compound; case; functional; remark; result
amorphous indium zinc oxide with an atomic In:Zn ratio of 1:1; O atom (bonded to 2 In and 2 Zn at 1.90 to 2.19 Å), melt-quench model no. 5, without defects; r2SCAN; "such values missed their lab check; a learned potential made the glass"; "quadrupole coupling C_Q of ¹⁷O 1.71 MHz; field-gradient asymmetry η 0.65"
In-Ga-Zn oxide (amorphous, 5:1:6 metal atomic ratio); "O atom (bonded to 1 In and 2 Ga; 2.87 Å from the defect) at an O vacancy holding one H (charge +1; as H on metal; the missing O was bonded to 2 In and 2 Zn; nearest metals Zn at 2.0 Å, In at 2.1 Å, In at 2.1 Å, Ga at 3.7 Å and Ga at 3.7 Å)"; LAK on r2SCAN geometries; "such values missed their lab check; a learned potential made the glass; includes a lasting rearrangement of the glass"; quadrupole coupling C_Q of ¹⁷O 4.03 MHz
In-Ga-Zn oxide (amorphous, 2:1:2 metal atomic ratio); O atom (bonded to 2 In and 2 Zn at 1.91 to 2.20 Å), melt-quench model no. 7, without defects; HSE06 on r2SCAN geometries; "such values missed their lab check; a learned potential made the glass"; quadrupole coupling C_Q of ¹⁷O -2.22 MHz
Ga2O3 (amorphous); "O atom (bonded to 3 Ga; 2.90 Å from the defect) at interstitial H (charge -1; as a hydroxyl; nearest metals Ga at 2.5 Å, Ga at 2.5 Å, Ga at 2.7 Å, Ga at 3.2 Å and Ga at 3.2 Å)"; HSE06 on r2SCAN geometries; "such values missed their lab check; a learned potential made the glass; metals trap two of the electrons"; quadrupole coupling C_Q of ¹⁷O 6.06 MHz
In-Ga-Zn oxide (amorphous, 2:3:1 metal atomic ratio); "O atom (bonded to 2 In and 1 Ga; 3.54 Å from the defect) at an O vacancy holding one H (charge -1; as H on metal; the missing O was bonded to 1 In, 2 Ga and 1 Zn; nearest metals Zn at 1.6 Å, Ga at 2.0 Å, Ga at 2.1 Å, In at 2.5 Å and Ga at 2.9 Å)"; LAK on r2SCAN geometries; "such values missed their lab check; a learned potential made the glass; it may ionize in a larger cell; metals trap two of the electrons, and in HSE06 such forms are almost never as stable as charge +1"; quadrupole coupling C_Q of ¹⁷O 4.66 MHz
amorphous gallium zinc oxide with an atomic Ga:Zn ratio of 1:1; "O atom (bonded to 3 Ga and 1 Zn; 3.53 Å from the defect) at interstitial H (charge -1; as a hydroxyl; nearest metals Zn at 2.4 Å, Zn at 2.4 Å, Zn at 2.5 Å, Zn at 2.6 Å and Ga at 2.7 Å)"; LAK on r2SCAN geometries; "such values missed their lab check; a learned potential made the glass; metals trap two of the electrons; includes a lasting rearrangement of the glass"; quadrupole coupling C_Q of ¹⁷O 2.24 MHz
In-Ga-Zn oxide (amorphous, 4:1:1 metal atomic ratio); "O atom (bonded to 3 In and 1 Zn; 3.40 Å from the defect) at an O vacancy with one H 3.5 Å away (charge -1; as H on metal; the missing O was bonded to 2 In and 1 Ga; the metals nearest to the vacant site are In at 1.7 Å, In at 1.8 Å, In at 2.1 Å, In at 3.0 Å and In at 3.6 Å)"; LAK on r2SCAN geometries; "such values missed their lab check; a learned potential made the glass; it may ionize in a larger cell; metals trap two of the electrons, and in HSE06 such forms are almost never as stable as charge +1"; quadrupole coupling C_Q of ¹⁷O 1.10 MHz
amorphous In-Ga-Zn oxide (In:Ga:Zn = 3:1:1); "O atom (bonded to 1 In and 2 Ga; 2.86 Å from the defect) at an O vacancy (charge +2; the missing O was bonded to 2 In, 1 Ga and 1 Zn; nearest metals Zn at 2.3 Å, In at 2.5 Å, In at 2.7 Å, Ga at 2.9 Å and In at 3.1 Å)"; r2SCAN; "such values missed their lab check; a learned potential made the glass"; "quadrupole coupling C_Q of ¹⁷O 5.24 MHz; field-gradient asymmetry η 0.27"
amorphous indium zinc oxide with an atomic In:Zn ratio of 2:1; "O atom (bonded to 3 In and 1 Zn; 2.74 Å from the defect) at an O vacancy (charge +2; the missing O was bonded to 2 In and 1 Zn; nearest metals Zn at 1.5 Å, In at 2.1 Å, Zn at 2.7 Å, In at 2.9 Å and Zn at 3.1 Å)"; r2SCAN; "such values missed their lab check; a learned potential made the glass"; "quadrupole coupling C_Q of ¹⁷O -2.88 MHz; field-gradient asymmetry η 0.61"
amorphous In-Zn oxide (In:Zn = 1:5); "O atom (bonded to 3 In and 1 Zn; 2.78 Å from the defect) at an O vacancy holding one H (charge +1; as H on metal; the missing O was bonded to 2 In and 2 Zn; nearest metals Zn at 2.0 Å, In at 2.2 Å, Zn at 2.3 Å, In at 2.4 Å and In at 2.8 Å)"; r2SCAN; "such values missed their lab check; a learned potential made the glass"; "quadrupole coupling C_Q of ¹⁷O -2.12 MHz; field-gradient asymmetry η 0.50"
amorphous indium gallium oxide with an atomic In:Ga ratio of 2:1; "O atom (bonded to 2 In and 1 Ga; 3.12 Å from the defect) at an O vacancy (charge 0; the missing O was bonded to 3 In and 1 Ga; nearest metals In at 2.0 Å, In at 2.1 Å, In at 2.1 Å, Ga at 2.3 Å and Ga at 4.0 Å)"; LAK on r2SCAN geometries; "such values missed their lab check; a learned potential made the glass; it may ionize in a larger cell"; quadrupole coupling C_Q of ¹⁷O 3.95 MHz
amorphous indium zinc oxide with an atomic In:Zn ratio of 1:2; "O atom (bonded to 4 In; 2.67 Å from the defect) at an O vacancy (charge +2; the missing O was bonded to 2 In and 2 Zn; nearest metals Zn at 2.1 Å, Zn at 2.3 Å, In at 2.4 Å, In at 2.4 Å and Zn at 2.8 Å)"; r2SCAN; "such values missed their lab check; a learned potential made the glass; includes a lasting rearrangement of the glass"; "quadrupole coupling C_Q of ¹⁷O 1.70 MHz; field-gradient asymmetry η 0.80"
In-Ga-Zn oxide (amorphous, 1:2:1 metal atomic ratio); "O atom (bonded to 1 Ga and 2 Zn; 3.42 Å from the defect) at interstitial H (charge -1; as a hydroxyl; nearest metals Zn at 2.5 Å, Zn at 2.5 Å, Ga at 2.6 Å, Ga at 2.6 Å and Ga at 2.9 Å)"; r2SCAN; "such values missed their lab check; a learned potential made the glass; metals trap two of the electrons, and in HSE06 such forms are almost never as stable as charge +1; includes a lasting rearrangement of the glass"; "quadrupole coupling C_Q of ¹⁷O 4.70 MHz; field-gradient asymmetry η 0.88"
amorphous InGaZnO4 of low density (4.75 g/cm³); "O atom (neighbours In at 2.08 Å (which has 4 O), In at 2.09 Å (5 O), In at 2.13 Å (3 O); 2.43 Å from the defect) at an O vacancy (charge 0; the missing O was bonded to 2 In and 1 Ga; nearest metals In at 1.5 Å, Ga at 1.7 Å, Zn at 2.5 Å, In at 2.7 Å and Ga at 3.0 Å)"; r2SCAN; "such values missed their lab check; a learned potential made the glass; includes a lasting rearrangement of the glass"; "quadrupole coupling C_Q of ¹⁷O 5.61 MHz; field-gradient asymmetry η 0.37"
In-Ga-Zn oxide (amorphous, 1:4:1 metal atomic ratio); "O atom (bonded to 3 Ga and 1 Zn; 2.94 Å from the defect) at an O vacancy holding one H (charge +1; as H on metal; the missing O was bonded to 1 In and 3 Ga; nearest metals Ga at 1.9 Å, Ga at 2.1 Å, Ga at 2.5 Å, In at 2.5 Å and Ga at 3.2 Å)"; r2SCAN; "such values missed their lab check; a learned potential made the glass"; "quadrupole coupling C_Q of ¹⁷O 3.17 MHz; field-gradient asymmetry η 0.39"
In-Ga-Zn oxide (amorphous, 2:1:1 metal atomic ratio); "O atom (bonded to 2 In and 1 Ga; to 3 In and 1 Ga without the defect; 2.68 Å from the defect) at an O vacancy holding two H (charge +2; as one H on metal and a hydroxyl; the missing O was bonded to 1 In, 2 Ga and 1 Zn; nearest metals Ga at 1.7 Å, Zn at 2.0 Å, In at 2.2 Å, Ga at 2.9 Å and In at 3.8 Å)"; LAK on r2SCAN geometries; "such values missed their lab check; a learned potential made the glass"; quadrupole coupling C_Q of ¹⁷O 4.22 MHz